| Compound | Space group | Functional | Calculated electronic band gap [eV] |
|---|---|---|---|
| C3Ge3Si5Sn | Pm, No. 6 | DFT (LDA) | 0.00 |